[r2SCAN+rVV10] freestanding (100)-oriented antipolar Pbca ZrO₂ thin film with a thickness of 6 cation layers, indexed on a 10.1 × 5.3 × 5.1 Å cell, with 3 H2O taken up on each face per 27 Å² cell (remark: not checked against measurements; the bare film is only metastable; some molecules are loosely bound and turn easily; sensitive to the arrangement of H): ionisation energy change ΔIE from the bare film (bulk band-edge reference, two-face average) = -1.28 eV
[one-shot HSE06 on r2SCAN+rVV10 orbitals and geometries] slab model of the tetragonal Hf₀.₅Zr₀.₅O₂ (100) surface (P42/nmc, free-standing, 8 cation layers), indexed on a 3.6 × 3.6 × 5.2 Å cell, Hf and Zr in alternate planes, with 1 HF taken up on each face per 37 Å² cell (remark: not checked against measurements; the bare film is only metastable; it may have no barrier to the lower form; sensitive to the arrangement of H; only metastable): ionisation energy change ΔIE from the bare film (bulk band-edge reference, two-face average) = 0.41 eV
[one-shot HSE06 on r2SCAN+rVV10 orbitals and geometries] unsupported (101) nanosheet comprising 8 cationic layers of orthorhombic Pca21-HfO₂, polar axis c, with 1 × (O²⁻ added on the positive face and O²⁻ taken off on the negative face) per 36 Å² cell (remark: not checked against measurements; the bare film is only metastable): ionisation energy change ΔIE from the bare film (bulk band-edge reference, two-face average) = -0.65 eV